DFT results

According to HSE06, Y2CoNiSn in Pm (remark: doubtful: it includes the strain energy of another functional's geometry) has a mixing energy relative to Y$_2$Ni$_2$Sn and Y$_2$Co$_2$Sn in the Cmmm structure of 181.3 meV/atom.